Calculated properties

B3LYP-D4/C-PCM gives the second transition state in the aqueous cleavage of the Si-O bond of Si(CH3)2F-OSiH3 (a cluster model of a low-k organosilicate) by H3PO4 (3 further explicit waters, etchant at 1 mol/L, associative path; at this point: Si-O breaks and 3 H transfers) a Si-O distance (bond to the leaving group) of 1.986 Å and a magnitude of the imaginary frequency of 723 cm-1.
HISS + transition-state theory with r2SCAN prefactors gives V_O defect in amorphous Ga-Zn oxide, Ga/Zn = 5/1 (174-atom supercell, sample 7) (remark: a learned potential made the glass; not checked against measurements; the highest saddle's energy is only estimated) an activation energy of the defect's diffusivity (charge +2, 100 to 400 °C) of 1.34 eV and a log10 of the diffusivity's Arrhenius prefactor in cm²/s (charge +2, 100 to 400 °C) of -2.4.
transition-state theory on rev-vdW-DF2//r2SCAN+rVV10 predicts that the reaction [C2H3O2]* + Hf(NMe2)4 → NMe2* + [C2H3O2]Hf(NMe2)3 (Hf(NMe2)4 = tetrakis(dimethylamido)hafnium) at a full inhibitor layer of acetic acid (bound by AcOH + OH* → C2H3O2* + H2O; 3.4 per nm²), less one molecule per cell, on amorphous SiO2 with 4.1 OH per nm² (1.45 nm² cell, gas at 10 Pa) (remark: not checked against measurements; an unconfirmed saddle; one patch of a glass that a learned potential made; the slab has a lower form; with estimated vibrations) has a log10 of the rate constant of the reaction from the adsorbed state in s⁻¹ (250 °C) of 8.9.
r2SCAN+rVV10 gives the etch step *AlF2 + *F → AlF3(g) (the Al is an adatom, and takes F from the terrace) on NiAl(110) with 1.1 fluorine atoms per square nanometre on the terrace (A = 0.92 nm² per surface cell) a Al-F distance at the transition state (a bond that the reaction forms) of 2.56 Å and a lower bound on the transition state's imaginary frequency of 109 cm-1.